* beta-YbAlB4: r²SCAN density 6.80 g/cm^3, decomposition energy (negative if stable) -16 meV per atom, E_coh 5.57 eV per atom, DOS at the Fermi level 0.31 per eV per atom
* Ca3SmMgCu [F-43m]: r²SCAN density 3.17 g/cm^3
* LaB2C2 [P4/mbm]: GGA-PBE density 5.27 g/cm^3, E_coh 6.93 eV per atom, DOS at the Fermi level 0.19 per eV per atom
* Mn6Zn2N [I4/mmm]: r²SCAN density 6.49 g/cm^3, E_coh 3.21 eV per atom, DOS at the Fermi level 0.49 per eV per atom
* Li5SbS [I4_1md]: HSE computed band-gap energy 2.30 eV
* ScCoGe2 [Immm]: GGA-PBE enthalpy of formation -0.57 eV per atom
* Nb6O13 [C2/m]: r²SCAN net magnetic moment μ 0.00 Bohr magnetons per atom
* marcasite-type RuP2 [Pnnm]: GGA-PBE density 6.13 g/cm^3, decomposition energy (negative if stable) -75 meV per atom, E_coh 5.20 eV per atom [experiment: density = 6.26 g/cm³ (loellingite, 298 K)]
* MnMo2N3 [P4/mmm]: r²SCAN net magnetic moment μ 0.00 Bohr magnetons per atom
* YMnPO [R-3m]: r²SCAN net magnetic moment μ 0.00 Bohr magnetons per atom
* CsOsTeO6 [Imma]: r2SCAN+rVV10 cell volume per atom 14.6 A^3/atom
* LiYZr2O6 [Pca2_1]: r²SCAN density 5.09 g/cm^3, decomposition energy (negative if stable) 19 meV per atom, E_coh 6.95 eV per atom